DFT results

Calculations on AcCuTe2 (R-3m) with r²SCAN+rVV10 yield a crystallographic density D_x of 5.18 g/cm³, an energy above the convex hull of competing phases of 345 meV atom⁻¹ and an E_coh of 4.14 eV/atom.
Calculations on Cu8Tb3KSi8 (P4/mmm) with r2SCAN yield a crystallographic density D_x of 6.49 g/cm³, an energy above the convex hull of competing phases of 56 meV atom⁻¹ and a density of states at the Fermi level of 0.30 per eV per atom.
Experimentally, TiNi (high-temperature phase, Pm-3m) has a density of 6.45 g/cm³ (Nitinol, near-equiatomic). With r2SCAN, we obtain for B33 TiNi (Cmcm) a crystallographic density D_x of 6.54 g/cm³, an energy above the convex hull of competing phases of -32 meV atom⁻¹, an E_coh of 5.07 eV/atom and a density of states at the Fermi level of 0.38 per eV per atom.
With r2SCAN, we obtain for Cr4O11As2 (P-1) a crystallographic density D_x of 4.90 g/cm³ and an E_coh of 4.93 eV/atom.
Calculations on Mo6Li3NaSe8 (P1) with r2SCAN yield a crystallographic density D_x of 6.00 g/cm³ and an E_coh of 4.21 eV/atom.
With r2SCAN, we obtain for GaAc2LaN3 (Cmc21) a crystallographic density D_x of 8.29 g/cm³, an energy above the convex hull of competing phases of 29 meV atom⁻¹, an E_coh of 5.26 eV/atom and a density of states at the Fermi level of 0.10 per eV per atom.
Calculations on Ge3Te2Se (P-3m1) with r²SCAN+rVV10 yield a crystallographic density D_x of 6.21 g/cm³, an energy above the convex hull of competing phases of 64 meV atom⁻¹ and an E_coh of 3.38 eV/atom.
With r²SCAN+rVV10, we obtain for clathrate-I Ge15P8Te4 a crystallographic density D_x of 5.55 g/cm³, an energy above the convex hull of competing phases of 35 meV atom⁻¹ and an E_coh of 3.68 eV/atom.
With r2SCAN, we obtain for Cd2InGaGe2N6 (P21) a crystallographic density D_x of 6.71 g/cm³, an energy above the convex hull of competing phases of 31 meV atom⁻¹ and an E_coh of 3.82 eV/atom.
With r²SCAN+rVV10, we obtain for PbSb2P6O22 (R-3) a crystallographic density D_x of 4.06 g/cm³, an energy above the convex hull of competing phases of 36 meV atom⁻¹ and an E_coh of 4.99 eV/atom.
Calculations on Bi2PbO4 (Cmcm) with optB86b-vdW yield a crystallographic density D_x of 9.21 g/cm³ and an energy above the convex hull of competing phases of 61 meV atom⁻¹.
With r2SCAN, we obtain for Th2MgN3 (Immm) a crystallographic density D_x of 9.68 g/cm³, an energy above the convex hull of competing phases of 41 meV atom⁻¹, an E_coh of 6.18 eV/atom and a density of states at the Fermi level of 0.22 per eV per atom.
With r²SCAN+rVV10, we obtain for AgLiSiS3 (Cc) a crystallographic density D_x of 3.30 g/cm³, an energy above the convex hull of competing phases of 8 meV atom⁻¹ and an E_coh of 3.97 eV/atom.
With r2SCAN, we obtain for Y12O12(CN2)4TeSe (P21/m) a crystallographic density D_x of 4.72 g/cm³, an energy above the convex hull of competing phases of 23 meV atom⁻¹ and an E_coh of 6.76 eV/atom.
Calculations on Ga2GeSiTe2 (R3m) with r²SCAN+rVV10 yield a crystallographic density D_x of 5.06 g/cm³, an energy above the convex hull of competing phases of 14 meV atom⁻¹ and an E_coh of 3.59 eV/atom.
Calculations on SnGaScSrBaO3 (P4/nmm) with r2SCAN yield a crystallographic density D_x of 5.55 g/cm³, an energy above the convex hull of competing phases of 40 meV atom⁻¹, an E_coh of 5.25 eV/atom and a density of states at the Fermi level of 0.05 per eV per atom.